PbSnSSe (R3m), (11-20) surface, 6.3 Å film; HSE06@PBE; ionization energy 4.47 eV
HfZr2Se6 (hafnium zirconium selenide) (R-3), free-standing 2D crystal, 3-layer-thick film; HSE06@PBE; ionization energy 6.02 eV
BN (P-6m2), free-standing 2D crystal, layer count 1; DFT (LDA); ionization energy 6.18 eV
hexagonal Na3Sb (0001) surface (P6_3/mmc), 9.5 Å thick film; HSE06@PBE; ionization energy 3.17 eV; vs experimental value: Na3Sb (P63/mmc): ionisation energy = 3.1 eV (film, photoelectric threshold energy, photoemission threshold)
BiInBr6, sheet, under +2.4% of biaxial strain in its plane; PBE+D3; ionization energy 7.18 eV
SnGe2C3 (Imm2), (010) surface, 15.0 Å film, hydrogen-capped; HSE06@PBE; ionization energy 4.75 eV
LiMnPO4 (I-4), (100) surface, 7.2 Å film; DFT-PBEsol; ionization energy 5.64 eV
CdMgTe2 (P3m1), (11-20) surface, 6.9 Å film; DFT-PBEsol; ionization energy 5.63 eV
Ga3P2As (11-20) surface (P3m1), 7.8 Å thick film; DFT-PBEsol; ionization energy 5.21 eV
PbSO3 (010) surface (P2_1/m), 5.4 Å thick film; LAK; ionization energy 6.45 eV
AlGa4P2As3 (100) surface (I-4m2), 7.9 Å thick film; DFT-r2SCAN; ionization energy 5.43 eV
RbCsSiBrI5 (010) surface (Imm2), 4.0 Å thick film; MS2; ionization energy 5.71 eV
α′-Ga2S3 (010) surface (Cc), 12.8 Å thick film; DFT-PBEsol; ionization energy 5.92 eV
GeSiO4 (010) surface (P2_1/c), 6.6 Å thick film; DFT-PBEsol; ionization energy 8.40 eV
Pb2SSe (11-20) surface (R-3m), 4.2 Å thick film; DFT-PBE; ionization energy 4.76 eV
W3Te2S4, sheet; DFT-r2SCAN; ionization energy 5.25 eV